{"compound": "Zn4Sb2S", "space_group": "I4/mmm", "method": "DFT-r2SCAN", "density of states N(E) averaged over approximately EF ± 0.2 eV [states/eV per atom]": 0.347}
{"compound": "WCo5PtAl", "space_group": "Amm2", "method": "MACE-MPA-0 (machine-learned potential)", "volume per atom [Å^3/atom]": 12.2}
{"compound": "V2Ta4C3N3", "space_group": "P3m1, no. 156", "system": "with the lattice vectors of V2W4C3N3", "method": "DFT-PBEsol", "elastic constant C33 [GPa]": 920.6, "elastic constant C44 [GPa]": 188.2, "polycrystalline Poisson's ratio ν (Hill average)": 0.270, "vL (polycrystal) [km s⁻¹]": 7.348, "transverse sound velocity vt of the polycrystalline aggregate [km s⁻¹]": 4.125, "Debye characteristic temperature from elastic data [K]": 640.5}
{"compound": "Ag2CuIn2", "space_group": "C2/m, no. 12", "system": "(010) plane strained biaxially by +3%", "method": "DFT-r2SCAN", "density of states N(E) averaged over approximately EF ± 0.2 eV [states/eV per atom]": 0.297, "energy difference ΔE with respect to the unstrained lattice [meV atom⁻¹]": 10.66, "average in-plane stress (tensile positive) [GPa]": 2.812}
{"compound": "V2Fe", "space_group": "I4/mmm, no. 139", "system": "with the lattice vectors of V2Ru", "method": "DFT-PBEsol", "vL (polycrystal) [km s⁻¹]": 5.810, "transverse sound velocity vt of the polycrystalline aggregate [km s⁻¹]": 3.167, "Debye characteristic temperature from elastic data [K]": 447.6}
{"compound": "LiLu2NbO6", "space_group": "P21/c, no. 14", "system": "(010) plane strained biaxially by -1.6%", "method": "DFT-PBEsol", "volume per atom [Å^3/atom]": 11.2}
{"compound": "RbKNaP", "space_group": "P63mc", "method": "DFT (LDA)", "ΔEf [eV per atom]": -0.32}
{"compound": "InGa3AsPSb2", "space_group": "I212121, no. 24", "method": "DFT-r2SCAN", "lattice parameter a [angstrom]": 5.959, "lattice parameter b [angstrom]": 5.963, "unit-cell parameter c [angstrom]": 23.84, "density ρ [g/cm3]": 5.280, "mean nearest-neighbour (NN) spacing [angstrom]": 2.532}
{"compound": "PbTiO3", "space_group": "P21/m", "method": "DFT-r2SCAN", "GH [GPa]": 34.95, "VRH Young's modulus [GPa]": 86.13, "polycrystalline Poisson's ratio ν (Hill average)": 0.232, "vL (polycrystal) [km s⁻¹]": 3.906, "transverse sound velocity vt of the polycrystalline aggregate [km s⁻¹]": 2.307, "experiment": "PbTiO3 (P4mm): Young's modulus = 81 GPa (298 K); PbTiO3 (perovskite, P4mm): Poisson's ratio = 0.2 (ceramic, approximate)"}
{"compound": "MoPt3", "space_group": "P63/mmc, no. 194", "system": "with the lattice vectors of MoNi3", "method": "DFT-PBEsol", "density of states N(E) averaged over approximately EF ± 0.2 eV [states/eV per atom]": 0.624}
{"compound": "Al3GaBP5", "space_group": "Cm, no. 8", "system": "uniaxial [001] strain of -2%", "method": "DFT-HSE06", "calculated minimum direct band gap [eV]": 1.748, "energy difference ΔE with respect to the unstrained lattice [meV atom⁻¹]": 2.805, "stress along the uniaxial loading direction (positive for tension) [GPa]": -2.371}
{"compound": "Na2MnF6", "space_group": "P-31m, no. 162", "system": "ferromagnetic (10-10) planes stacked antiferromagnetically", "method": "DFT-r2SCAN", "volume per atom [Å^3/atom]": 12.2}